DFT results

Si-doped layered hexagonal Al₀.₆₇Sc₀.₃₃N with charge-compensating cation vacancies (Si on 18.8%, vacancies on 6.25% of cation sites), layers held flat, zero external stress, random alloy modelled by one Al₂₀Sc₁₆Si₉N₄₈ SQS by r2SCAN+rVV10 (remark: not checked against measurements) → relative energy with respect to the wurtzite phase 115.0 meV per formula unit
layered hexagonal (held flat) Al0.83Sc0.17N with In on 4.17% of the cation sites, stress-free, one quasi-random Al38Sc8In2N48 cell by DFT (r2SCAN) (remark: not checked against measurements) → relative energy with respect to the wurtzite phase 186.3 meV per formula unit
layered hexagonal (held flat) AlN with Mg on 33.3% of the cation sites and Ta on 16.7% of the cation sites, stress-free, one quasi-random Al24Mg16Ta8N48 cell by r2SCAN+rVV10 (remark: not checked against measurements) → relative energy with respect to the wurtzite phase -12.2 meV per formula unit
rock salt Al0.67Sc0.33N with Mg on 2.08% of the cation sites and Ti on 2.08% of the cation sites, stress-free, one quasi-random Al30Sc16TiMgN48 cell by DFT (r2SCAN) (remark: the same calculation in r2SCAN+rVV10 missed its lab check) → relative energy with respect to the wurtzite phase 129.9 meV per formula unit
GaN, layered hexagonal, buckling suppressed by constraint, cation-site dopants Zn (16.7%) and Zr (16.7%), zero external stress, random alloy modelled by one Ga₃₂Zn₈Zr₈N₄₈ SQS by DFT (LDA) (remark: not checked against measurements) → relative energy with respect to the wurtzite phase 269.2 meV per formula unit
Zn-Si codoped zincblende GaN with 8.33% and 8.33% of the cations replaced, respectively, zero external stress, random alloy modelled by one Ga₄₀Zn₄Si₄N₄₈ SQS by r2SCAN+rVV10 (remark: not checked against measurements) → relative energy with respect to the wurtzite phase -14.2 meV per formula unit
zinc-blende-type Ga₀.₇₅Sc₀.₂₅N alloyed with Al at a cation fraction of 50%, zero external stress, random alloy modelled by one Al₂₄Sc₁₂Ga₁₂N₄₈ SQS by DFT (PBEsol) (remark: not checked against measurements) → relative energy with respect to the wurtzite phase 70.2 meV per formula unit
layered hexagonal (held flat) GaN with Li on 2.08% of the cation sites and Zr on 4.17% of the cation sites, stress-free, one quasi-random Ga45Zr2LiN48 cell by DFT (LDA) (remark: not checked against measurements) → relative energy with respect to the wurtzite phase 404.9 meV per formula unit
zinc blende Al0.67Sc0.33N with Ti on 6.25% of the cation sites and compensating vacancies on 2.08% of the cation sites, stress-free, one quasi-random Al28Sc16Ti3N48 cell by DFT (r2SCAN) (remark: not checked against measurements) → relative energy with respect to the wurtzite phase 120.2 meV per formula unit
rock-salt AlN co-doped with 8.33 at.% Ca and 8.33 at.% Zr (cation basis), zero external stress, random alloy modelled by one Al₄₀Ca₄Zr₄N₄₈ SQS by DFT (r2SCAN) (remark: the same calculation in r2SCAN+rVV10 missed its lab check) → relative energy with respect to the wurtzite phase 325.3 meV per formula unit
zinc-blende-type Ga₀.₇₅Sc₀.₂₅N alloyed with La at a cation fraction of 4.17%, zero external stress, random alloy modelled by one Ga₃₄Sc₁₂La₂N₄₈ SQS by r2SCAN+rVV10 (remark: not checked against measurements) → relative energy with respect to the wurtzite phase 65.2 meV per formula unit
rock salt GaN with Lu on 16.7% of the cation sites, stress-free, one quasi-random Ga40Lu8N48 cell by DFT (LDA) (remark: the same calculation in r2SCAN+rVV10 missed its lab check) → relative energy with respect to the wurtzite phase 610.4 meV per formula unit
halite-type Al₀.₆₇Sc₀.₃₃N with indium replacing 12.5% of the host cations, zero external stress, random alloy modelled by one Al₂₆Sc₁₆In₆N₄₈ SQS by DFT (LDA) (remark: the same calculation in r2SCAN+rVV10 missed its lab check) → relative energy with respect to the wurtzite phase 89.7 meV per formula unit
zinc blende Al0.75Sc0.25N with Zn on 2.08% of the cation sites and O on 2.08% of the anion sites, stress-free, one quasi-random Al35Sc12ZnN47O cell by DFT (PBEsol) (remark: not checked against measurements) → relative energy with respect to the wurtzite phase 92.2 meV per formula unit
zincblende Al₀.₇₅Sc₀.₂₅N with 18.8% Zr and 6.25% charge-compensating vacancies on the cation sublattice, zero external stress, random alloy modelled by one Al₂₄Sc₁₂Zr₉N₄₈ SQS by DFT (LDA) (remark: not checked against measurements) → relative energy with respect to the wurtzite phase 170.0 meV per formula unit
rock salt GaN with Zr on 6.25% of the cation sites and compensating vacancies on 2.08% of the cation sites, stress-free, one quasi-random Ga44Zr3N48 cell by DFT (LDA) (remark: the same calculation in r2SCAN+rVV10 missed its lab check) → relative energy with respect to the wurtzite phase 696.8 meV per formula unit